compound	symmetry	case	functional	remark	result
Al2 Ga3 N1 P4	Cm, No. 8	(010) surface plane, 5.6 Å thick film	PBEsol	-	theoretical smallest direct gap 0.795 eV
Ca1 Si1 Sr1	F-43m, No. 216	-	HSE12s	-	theoretical smallest direct gap 0.835 eV
InGaAl3Sb5	R3m	-	LDA	doubtful: the gap is so narrow that the bands may be crossed or inverted	theoretical smallest direct gap 0.043 eV
SnGeSe4	P21/m	-	HSE06+D3	-	theoretical smallest direct gap 0.992 eV
BiSO	I4/mmm	-	HSEsol+SOC	-	theoretical smallest direct gap 1.389 eV; hole mass (harmonic mean over directions) 0.291 m_e
O4 Ti1 W1	Pmc2$_{1}$, No. 26	(110) surface plane, 3.6 Å thick film	BLYP	-	theoretical smallest direct gap 0.407 eV
Cl1 Na1 O2	C2/c, No. 15	(100) surface plane, 14.5 Å thick film	HSE12	-	theoretical smallest direct gap 5.113 eV
Pb6 S5 Te1	P2/m, No. 10	(110) surface plane, 11.0 Å thick film	LDA	-	theoretical smallest direct gap 0.653 eV